DFT results

Q: What does PET-MAD-S 1.6 (machine-learned potential) give for orthorhombic Ga2S2Se (No. 44)?
A: The wavenumber of the lowest-lying optical phonon at the Brillouin zone centre (negative if imaginary) is 56.22 cm-1.

Q: What does LDA give for half-Heusler HfPdSn (remark: without LO-TO splitting)?
A: The ω_max(Γ) is 198 cm-1.

Q: What does GGA-PBE give for tetragonal AuGa3La (No. 119)?
A: The theoretical bandgap is 0.0 eV.

Task: estimate the LDA result for orthorhombic AlMo3 (No. 71).
Answer: theoretical bandgap 0.0 eV
Experimentally, AlMo3 (A15, Pm-3n) has a band gap of 0 eV (a metal, no gap).

Task: estimate the Stillinger-Weber (force field) result for hexagonal ordered Cd0.8Hg0.2S (No. 186).
Answer: shear modulus (VRH average) 37.64 GPa, Hill Young's modulus E_H 94.04 GPa and total energy with respect to the P3m1 configuration with 20% unlike-atom pairs -0.001 meV/atom

Q: What does LDA give for ScIn2AlO6 (Cm) (+2% biaxial strain in the (010) plane) (remark: doubtful)?
A: The energy relative to the unstrained structure is 9.617 meV/atom.

Task: estimate the HSE06@PBE result for orthorhombic Hf3O8Sn (No. 38).
Answer: theoretical minimum direct band gap 4.745 eV

Task: estimate the MACE-MPA-0 (machine-learned potential) result for monoclinic PdPtRu2Si4 (No. 6).
Answer: V/N 14 Å³ per atom

Q: What does GGA-PBEsol give for NaCl-type gadolinium monobismuthide (ε_biax = +1.6% in the (111) plane)?
A: The net spin moment is 3.5 μ_B/atom.

Task: estimate the r²SCAN result for tetragonal ordered Cd0.5Zn0.5S (No. 115).
Answer: stiffness matrix element C33 93.60 GPa, stiffness matrix element C44 34.30 GPa, isotropic Poisson ratio (VRH) 0.341, polycrystalline longitudinal sound velocity 4.761 km/s, polycrystalline shear wave velocity 2.340 km/s and θ_D^el 278.2 K

Task: estimate the MEAM (force field) result for rhombohedral Co3Mn (No. 166) (ε_biax = -1.5% in the (0001) plane).
Answer: energy relative to the unstrained structure 6.404 meV/atom and avg. in-plane stress (+ = tension) -6.239 GPa

Q: What does GW (G₀W₀@PBEsol) give for orthorhombic BC2N (No. 17) (ε_biax = -2.4% in the (010) plane)?
A: The theoretical bandgap is 3.5 eV.
Experiment gives unstrained BC2N (phase not stated) a band gap of 2.0 eV.

Task: estimate the BLYP result for L10 FeNi (P4/mmm).
Answer: net spin moment 1.6 μ_B/atom
In the lab, Fe0.5Ni0.5 (alloy, Fm-3m) shows a saturation moment per atom of 1.56 μB (single crystal, 300 K, disordered, volume magnetization).

Task: estimate the GGA-PBE result for monoclinic As6BIn3Y2 (No. 8).
Answer: theoretical bandgap 0.0 eV

Q: What does WC give for hexagonal molybdenum mononitride (No. 194) (shear strain of +3% between the [11-20] and [1-100] directions)?
A: The N(E) within ~0.2 eV of E_F is 0.398 states/eV per atom.

Q: What does revTPSS give for orthorhombic IrRu4W (No. 38) (-2.4% strain applied along the [100] axis)?
A: The V/N is 14 Å³ per atom.

Task: estimate the MACE-MPA-0 (machine-learned potential) result for inverse perovskite Ba3OPb (No. 221) (ε_biax = -2.4% in the (001) plane).
Answer: energy relative to the unstrained structure 9.137 meV/atom and avg. in-plane stress (+ = tension) -1.897 GPa

Task: estimate the LDA result for tetragonal CaCl2H2Na2 (No. 123).
Answer: CBM effective mass 0.58 m₀

Task: estimate the PET-OMAD-S+D3(BJ) (machine-learned potential) result for trigonal Ga4In4SSe7 (No. 156).
Answer: wavenumber of the lowest-lying optical phonon at the Brillouin zone centre (negative if imaginary) 15.88 cm-1

Q: What does LDA give for trigonal MoReSSe3 (No. 156)?
A: The V/N is 19 Å³ per atom.

Q: What does GGA-PBEsol give for MnWAl2 (P4/mmm)?
A: The net spin moment is 0.6 μ_B/atom.

Q: What does GGA-PBE give for monoclinic ordered Zr0.25Ti0.75Si (No. 6) ((001) biaxial strain, ε_∥ = -3%, ε_⊥ = 0)?
A: The mean nearest-neighbour (NN) spacing is 2.460 Å, the smallest first-neighbour distance of silicon is 2.357 Å and the maximum first-shell bond length around silicon is 2.836 Å.

Q: What does WC give for monoclinic La2LiNaO12Sn4 (No. 6) (remark: doubtful: it includes the strain energy of another functional's geometry)?
A: The formation energy is -2.2 eV/atom.

Task: estimate the PET-MAD-S 1.6 (machine-learned potential) result for orthorhombic ordered AlP0.25As0.75 (No. 25) (ε_biax = +3% in the (001) plane).
Answer: V/N 23 Å³ per atom